Cd₆SSeTe₄ (No. 156) by DFT-PBEsol -> C33 73.82 GPa, C44 11.84 GPa, Poisson's ratio (Voigt–Reuss–Hill average) 0.358, v_L (polycrystal) 3.328 km/s, shear sound speed (polycrystalline) 1.564 km/s, Debye temperature from elastic constants 166.0 K
Zr₃PtRh₂Zn₃ (No. 189) by DFT-r2SCAN -> C33 177.3 GPa, C44 59.99 GPa, Poisson's ratio (Voigt–Reuss–Hill average) 0.370, v_L (polycrystal) 4.762 km/s, shear sound speed (polycrystalline) 2.163 km/s, Debye temperature from elastic constants 282.5 K
Ta3Mo3Sb2 (R32) by DFT-PBEsol -> C33 345.9 GPa, C44 119.8 GPa, Poisson's ratio (Voigt–Reuss–Hill average) 0.290, v_L (polycrystal) 5.295 km/s, shear sound speed (polycrystalline) 2.879 km/s, Debye temperature from elastic constants 371.9 K
CaCu₂SiP (No. 107) by DFT-PBEsol -> C33 211.2 GPa, C44 82.58 GPa, ħω_p (directional average) 4.688 eV, Drude plasma frequency for light polarized in the basal plane 4.863 eV, intraband plasma frequency ω_p (E ∥ c) 4.317 eV, direction-averaged ρλ 18.07 10⁻¹⁶ Ω m²
Ga₂BSb₃ (No. 156) by DFT-PBEsol -> C33 139.4 GPa, C44 34.34 GPa, Poisson's ratio (Voigt–Reuss–Hill average) 0.248, empirical-model Hv 5.687 GPa, v_L (polycrystal) 4.428 km/s, shear sound speed (polycrystalline) 2.563 km/s
InAl₃N₂As₂ (No. 156) by DFT-PBEsol -> C33 197.6 GPa, C44 32.16 GPa, Poisson's ratio (Voigt–Reuss–Hill average) 0.345, empirical-model Hv 5.067 GPa, v_L (polycrystal) 5.625 km/s, shear sound speed (polycrystalline) 2.738 km/s
Zn₂AlBiO₆ (No. 146) by DFT-PBEsol -> C33 251.6 GPa, C44 69.75 GPa, Poisson's ratio (Voigt–Reuss–Hill average) 0.311, v_L (polycrystal) 6.270 km/s, shear sound speed (polycrystalline) 3.286 km/s, Debye temperature from elastic constants 496.5 K
Pt₆Ge₂S (No. 189) by DFT-PBEsol -> C33 166.7 GPa, C44 58.82 GPa, Poisson's ratio (Voigt–Reuss–Hill average) 0.415, v_L (polycrystal) 3.558 km/s, shear sound speed (polycrystalline) 1.359 km/s, Debye temperature from elastic constants 185.3 K
SrPt₂GeAl (No. 119) by DFT-HSE06 -> C33 130.4 GPa, C44 38.58 GPa, Poisson's ratio (Voigt–Reuss–Hill average) 0.371, v_L (polycrystal) 3.712 km/s, shear sound speed (polycrystalline) 1.681 km/s, Debye temperature from elastic constants 207.9 K
HfTiSi (No. 139) by DFT-PBEsol -> C33 315.5 GPa, C44 97.27 GPa, Poisson's ratio (Voigt–Reuss–Hill average) 0.287
Mo₃Rh₂Pt (No. 123) by DFT-HSE06 -> C33 503.6 GPa, C44 199.7 GPa, Poisson's ratio (Voigt–Reuss–Hill average) 0.267, v_L (polycrystal) 6.362 km/s, shear sound speed (polycrystalline) 3.585 km/s, Debye temperature from elastic constants 487.3 K
LuSc2S3 (P-3m1) by DFT-HSE06 -> C33 150.1 GPa, C44 81.96 GPa, Poisson's ratio (Voigt–Reuss–Hill average) 0.283, v_L (polycrystal) 5.703 km/s, shear sound speed (polycrystalline) 3.136 km/s, Debye temperature from elastic constants 396.2 K
Ta2W3C2N3 (P3m1) by DFT-PBEsol -> C33 844.9 GPa, C44 230.1 GPa, Poisson's ratio (Voigt–Reuss–Hill average) 0.233, v_L (polycrystal) 6.762 km/s, shear sound speed (polycrystalline) 3.991 km/s, Debye temperature from elastic constants 602.9 K
Ti₂HfVGe₂ (No. 115) by DFT-PBEsol -> C33 301.3 GPa, C44 69.15 GPa, Poisson's ratio (Voigt–Reuss–Hill average) 0.372
LaCuZnGa₂ (No. 119) by DFT-HSE06 -> C33 124.1 GPa, C44 57.26 GPa, Poisson's ratio (Voigt–Reuss–Hill average) 0.230, v_L (polycrystal) 4.626 km/s, shear sound speed (polycrystalline) 2.739 km/s, Debye temperature from elastic constants 336.7 K
CaPd₂Ga₃ (No. 191) by DFT-PBEsol -> C33 218.7 GPa, C44 46.80 GPa, Poisson's ratio (Voigt–Reuss–Hill average) 0.302, v_L (polycrystal) 4.757 km/s, shear sound speed (polycrystalline) 2.533 km/s, Debye temperature from elastic constants 325.0 K
Cd₃BeS₃Te (No. 160) by LC-ωPBE -> C33 120.5 GPa, C44 23.30 GPa, Poisson's ratio (Voigt–Reuss–Hill average) 0.334, v_L (polycrystal) 4.526 km/s, shear sound speed (polycrystalline) 2.259 km/s, Debye temperature from elastic constants 263.5 K
MgHgO2 (R-3m) by optB88-vdW -> C33 373.1 GPa, C44 1.27 GPa, Poisson's ratio (Voigt–Reuss–Hill average) 0.386
NbGaCl₆ (No. 148) by DFT-PBEsol -> C33 20.71 GPa, C44 9.86 GPa, Poisson's ratio (Voigt–Reuss–Hill average) 0.239, v_L (polycrystal) 2.541 km/s, shear sound speed (polycrystalline) 1.487 km/s, Debye temperature from elastic constants 165.4 K
TiNiSi (No. 186) by DFT-HSE06 -> C33 269.4 GPa, C44 117.9 GPa, Poisson's ratio (Voigt–Reuss–Hill average) 0.241, v_L (polycrystal) 7.593 km/s, shear sound speed (polycrystalline) 4.435 km/s, Debye temperature from elastic constants 620.4 K
BaMgNa2V2O8 (P-3) by DFT-PBEsol -> C33 132.7 GPa, C44 35.34 GPa, Poisson's ratio (Voigt–Reuss–Hill average) 0.288, v_L (polycrystal) 5.574 km/s, shear sound speed (polycrystalline) 3.041 km/s, Debye temperature from elastic constants 427.0 K
Ni₆HfAl (No. 187) by DFT-PBEsol -> C33 347.4 GPa, C44 60.36 GPa, Poisson's ratio (Voigt–Reuss–Hill average) 0.340, v_L (polycrystal) 5.472 km/s, shear sound speed (polycrystalline) 2.692 km/s, Debye temperature from elastic constants 395.8 K
CaTlO₆Br (No. 149) by GAM -> C33 96.40 GPa, C44 24.42 GPa, Poisson's ratio (Voigt–Reuss–Hill average) 0.319, v_L (polycrystal) 4.730 km/s, shear sound speed (polycrystalline) 2.441 km/s, Debye temperature from elastic constants 337.1 K
BaLaCu2Bi2 (P-3m1) by DFT-HSE06 -> C33 66.51 GPa, C44 30.64 GPa, Poisson's ratio (Voigt–Reuss–Hill average) 0.251, v_L (polycrystal) 3.384 km/s, shear sound speed (polycrystalline) 1.951 km/s, Debye temperature from elastic constants 211.0 K
RbNa₂CuO₂ (No. 139) by DFT-PBEsol -> C33 52.60 GPa, C44 1.28 GPa, Poisson's ratio (Voigt–Reuss–Hill average) 0.406
CaScCu₂Ge₂ (No. 164) by DFT-HSE06 -> C33 90.51 GPa, C44 37.76 GPa, Poisson's ratio (Voigt–Reuss–Hill average) 0.231, v_L (polycrystal) 5.085 km/s, shear sound speed (polycrystalline) 3.009 km/s, Debye temperature from elastic constants 375.2 K
Y₄C₂SbAs (No. 187) by DFT-PBEsol -> C33 183.9 GPa, C44 60.36 GPa, Poisson's ratio (Voigt–Reuss–Hill average) 0.283, v_L (polycrystal) 5.223 km/s, shear sound speed (polycrystalline) 2.875 km/s, Debye temperature from elastic constants 348.2 K
LuLaO₂ (No. 166) by DFT-PBEsol -> C33 219.2 GPa, C44 107.5 GPa, ħω_p (directional average) 3.740 eV, Drude plasma frequency for light polarized in the basal plane 4.298 eV, intraband plasma frequency ω_p (E ∥ c) 2.239 eV, direction-averaged ρλ 21.92 10⁻¹⁶ Ω m²
SrRu₂GeP (No. 107) by DFT-HSE06 -> C33 85.43 GPa, C44 63.15 GPa, Poisson's ratio (Voigt–Reuss–Hill average) 0.171, v_L (polycrystal) 5.011 km/s, shear sound speed (polycrystalline) 3.156 km/s, Debye temperature from elastic constants 393.3 K
Hf₂TiS₂Se₄ (No. 164) by rVV10 -> C33 44.29 GPa, C44 11.35 GPa, Poisson's ratio (Voigt–Reuss–Hill average) 0.242
Cd2SeTe (I-42d) by DFT-r2SCAN -> C33 57.55 GPa, C44 21.46 GPa, Poisson's ratio (Voigt–Reuss–Hill average) 0.355, v_L (polycrystal) 3.422 km/s, shear sound speed (polycrystalline) 1.622 km/s, Debye temperature from elastic constants 171.2 K
La₂Ru₂GeSi (No. 99) by DFT-PBEsol -> C33 91.40 GPa, C44 20.08 GPa, Poisson's ratio (Voigt–Reuss–Hill average) 0.285, v_L (polycrystal) 4.164 km/s, shear sound speed (polycrystalline) 2.282 km/s, Debye temperature from elastic constants 274.2 K